DFT results

Task: estimate the ωB97X-D3(BJ) result for the product complex of the gas-phase abstraction CrO2Cl2 + CH3 → CrO2Cl + CH3Cl (doublet).
Answer: Cr-Cl distance (bond that the reaction breaks) 2.34 Å, Cr-Cl Mayer bond order (bond that the reaction breaks) 0.49, C-Cl distance (bond that the reaction forms) 1.79 Å and C-Cl Mayer bond order (bond that the reaction forms) 0.89

Q: What does ωB97X-D3(BJ) give for the gas-phase reactant complex of CrO2Cl2 + HN(CH3)2 -> CrO2(N(CH3)2)Cl + HCl (protolysis) (spin multiplicity 1)?
A: The Cr-Cl distance (bond that the reaction breaks) is 2.25 Å, the Cr-Cl Mayer bond order (bond that the reaction breaks) is 0.91, the H-N distance (bond that the reaction breaks) is 1.02 Å, the H-N Mayer bond order (bond that the reaction breaks) is 0.93, the Cr-N distance (bond that the reaction forms) is 2.15 Å and the Cr-N Mayer bond order (bond that the reaction forms) is 0.57.